Simulation summary

At the RPBE on rescaled r2SCAN geometries level, carbon diffusing interstitially in CuAl2 (I4/mcm) (remark: not checked against measurements) shows a diffusion barrier along [001] without ZPE correction of 0.78 eV and an energy barrier for [001] diffusion with zero-point vibrational energy from r2SCAN of 0.75 eV.